With DFT-r2SCAN, we obtain for CaPd2SiAs [Fmm2, no. 42] a lattice parameter c of 10.19 angstrom, a volumetric mass density of 6.585 g/cm3, a mean nearest-neighbour (NN) spacing of 2.540 angstrom and a mean separation ⟨d⟩ between silicon and its 5 closest neighbors of 2.406 angstrom. With DFT-PBEsol, we obtain for Sn2GeSiO8 [C2/m] a formation energy per atom of -1.91 eV per atom. Calculations on GaAl6N3As4 [R3m, no. 160] with HISS yield a theoretical Eg of 0.00 eV. With DFT-HSE06, we obtain for Cu4Ni [C2/m, no. 12] (keeping the Cu4Al lattice) an electronic density of states near the Fermi level (within about 0.2 eV) of 0.310 states/eV per atom. Calculations on LaYAuGe [Amm2, no. 38] with DFT-PBEsol yield an electronic density of states near the Fermi level (within about 0.2 eV) of 0.720 states/eV per atom, a Fermi-surface average of vF of 2.736 10⁵ m/s, an isotropic shear modulus μ (Hill approximation) of 32.32 GPa, a Hill Young's modulus EH of 84.83 GPa, a direction-averaged Drude plasma frequency of 2.658 eV and a direction-averaged ρλ of 23.16 10⁻¹⁶ Ω m². Calculations on ordered Ba0.5Ca0.5O2 [Cmmm, no. 65] with DFT-PBEsol yield a cell volume per atom of 14.2 Å³ per atom. With MACE-MPA-0 (machine-learned potential), we obtain for Al5N2Sb2P [Cm, no. 8] (remark: doubtful: it relaxed to a cell whose proportions differ from the given one's by over 8%) an isotropic shear modulus μ (Hill approximation) of 32.97 GPa, a Hill Young's modulus EH of 88.44 GPa, a Γ-point frequency of the computational cell's topmost phonon branch of 538.0 1/cm, a Hill-averaged Poisson ratio of 0.342, a polycrystalline longitudinal elastic wave velocity vl of 5.880 km/s and a transverse acoustic velocity vT in polycrystalline form of 2.885 km/s. Calculations on Y3InSc4Te4 [I4mm, no. 107] with TM (remark: doubtful: the cell and its end members may not have kept one structure) yield an excess enthalpy over a mechanical mixture of P4/nmm YScTe and P4/nmm InScTe of 45.63 meV atom⁻¹. Calculations on InSiS3 [P-31m, no. 162] with rVV10 (remark: without LO-TO splitting) yield a highest phonon wavenumber at q = 0 (without LO–TO splitting) of 552 1/cm. With DFT-PBEsol, we obtain for K2NaInF6 [I4/m] (remark: without LO-TO splitting) a highest phonon wavenumber at q = 0 (without LO–TO splitting) of 494 1/cm. Calculations on TaMoAu2 [Pmmm, no. 47] with PBEsol+DMFT yield a theoretical Eg of 0.00 eV. With DFT-r2SCAN, we obtain for BaSbAsBi [Cm, no. 8] a cell volume per atom of 34.8 Å³ per atom. With DFT-PBEsol, we obtain for Sn13C [I-4m2, no. 119] an electronic density of states near the Fermi level (within about 0.4 eV) of 0.219 states/eV per atom. With PET-OMat-S (machine-learned potential), we obtain for Mo4SiCN2 [Pmm2, no. 25] (remark: without LO-TO splitting) a highest phonon wavenumber at q = 0 (without LO–TO splitting) of 547 1/cm. Calculations on ordered Hg0.4Zn0.6S0.8Se0.2 [Imm2, no. 44] (keeping the Cd2Zn3S4Se lattice) with DD-RSH-CAM yield a theoretical lowest direct band-gap energy E_dir of 1.840 eV. Calculations on Mg2AgInSe4 [I-42m] (+1.5% biaxial strain in the (100) plane, other dimensions held) with DFT-r2SCAN yield a strain energy of 3.884 meV atom⁻¹ and a ⟨σ∥⟩ (tension positive) of 1.478 GPa. With AM05, we obtain for Cs2MoOBr5 [I4mm, no. 107] (-1.5% (001) biaxial strain) a cell volume per atom of 34.0 Å³ per atom. With PET-OMat-S+D3(BJ) (machine-learned potential), we obtain for Mg4SeTe3 [I-42m] (-0.8% biaxial strain in the (001) plane) a strain energy of 0.417 meV atom⁻¹ and a ⟨σ∥⟩ (tension positive) of -0.275 GPa. Calculations on TiW2 [I4/mmm] with RPA@r2SCAN yield a total-energy difference E − E_P-3m1 of 49.46 meV atom⁻¹. With DFT-HSE06, we obtain for KRbMg2Ag2Te4 [C222] a formation energy per atom of -0.90 eV per atom. With DFT-r2SCAN, we obtain for GaAl3BP5 [R3m] (-1% biaxial strain in the (0001) plane) a strain energy of 2.449 meV atom⁻¹ and a ⟨σ∥⟩ (tension positive) of -2.123 GPa. Calculations on CoPt [R-3m, no. 166] (keeping the RhPt lattice) with DFT-PBEsol yield a frequency of the lowest Γ-point optical mode (negative values denote imaginary frequencies) of 42.28 1/cm. Calculations on Pd2CuIn [P4/mmm, no. 123] with DFT-r2SCAN yield an electronic density of states near the Fermi level (within about 0.2 eV) of 0.229 states/eV per atom, a Fermi-surface average of vF of 6.474 10⁵ m/s, an isotropic shear modulus μ (Hill approximation) of 57.19 GPa, a Hill Young's modulus EH of 152.7 GPa, a stiffness matrix element C11 of 207.6 GPa and a stiffness matrix element C12 of 118.7 GPa. Calculations on Cs4AuAgAs2 [C2/m, no. 12] with DFT-PBEsol yield an electron band mass of 0.36 m₀.